Simulation summary

formula  symmetry  case  theory  remark  result
the reaction BBB* → B2* + B* on Si-terminated C54-TiSi2(111)  -  -  r2SCAN+rVV10//rev-vdW-DF2  the same calculation in rev-vdW-DF2 missed its lab check; the surface itself rearranges; only an estimate, as no saddle converged  activation barrier relative to the adsorbed reactant 0.61 eV
free pair of neutral sulfur and thallium atoms  -  lowest-energy state found, zero impact parameter, as a function of c.m. collision energy  scalar-relativistic CCSD(T)  not checked against measurements; lacks spin-orbit coupling, which matters here  apsis of the collision at 1 eV 1.829 Å; apsis of the collision at 3 eV 1.747 Å; apsis of the collision at 10 eV 1.584 Å; apsis of the collision at 30 eV 1.366 Å; apsis of the collision at 100 eV 1.088 Å
aqueous cleavage of the Sn-O bond of Sn(OH)3-OGa(OH)2(H2O) (a cluster model of an oxide of In, Ga, Zn or Sn, such as IGZO or ITO) by HCl  -  etchant conc. 1 M, its parts pre-associated, 3 added explicit waters, alternate to the lowest path located, metal takes up the entering group first  r2SCAN-D4/SMD//B3LYP-D4  this method missed its lab check; the metal has fewer neighbors than in many solids, so may react far more easily than its film; the metal may hold too few waters; ωB97M-V's barriers on metals are below measured ones; forms with a further bridge, which can be much lower, were left out  ΔG‡(25 °C, largest rise from reactants or any earlier minimum) 47.4 kJ/mol
cubic RuAl (ruthenium aluminide)  Pm-3m  Ir at the Al position  GGA-PBEsol  it's magnetic in only some functionals  Ir defect site moment along the supercell's total magnetic moment 0.00 μB
an isolated pair of neutral Ir and Au atoms  -  lowest electronic state found, classical scattering by the repulsive part of the potential, by centre-of-mass energy  scalar-relativistic PBE0  not checked against measurements  momentum-transfer cross section at 100 eV 5.63 Å²; momentum-transfer cross section at 300 eV 3.78 Å²; momentum-transfer cross section at 1000 eV 2.28 Å²; momentum-transfer cross section at 3000 eV 1.34 Å²
amorphous Si₃N₄ surface with 4.3 NH₂ nm⁻² and 4.3 NH nm⁻²  -  reaction N-[C4H8O]* + HfI4 → N-HfI3* + [C4H8O]I* at a full inhibitor layer of butanal (bound by butanal → C4H8O*; 0.9 per nm²), 1.16 nm² surface unit cell  r2SCAN+rVV10  an unconfirmed saddle; one patch of a glass that a learned potential made; the slab has a lower form  q_Bader of the reacting N atom at the transition state -1.78 e; q_Bader of the reacting C atom at the transition state 0.85 e; q_Bader of the reacting Hf atom at the transition state 2.29 e; q_Bader of the reacting I atom at the transition state -0.61 e
Ru(acac)2(CO)2 adsorbed on Ru(0001) precovered with 1.9 acac per nm²  -  1.59 nm² cell, acac: acetylacetonate  rev-vdW-DF2  a rough estimate, and no saddle  energy barrier for the molecule to penetrate the adlayer, relative to the gas phase 0.22 eV
tetragonal polymorph of Hf₀.₅Zr₀.₅O₂ (P42/nmc)  -  epitaxially strained to the (101) plane of the polar phase at 0% biaxial strain, in its own lowest-energy orientation, single Hf₁₆Zr₁₆O₆₄ SQS  r2SCAN+rVV10  not checked against measurements  average ion-clamped dielectric constant ε∞ 4.93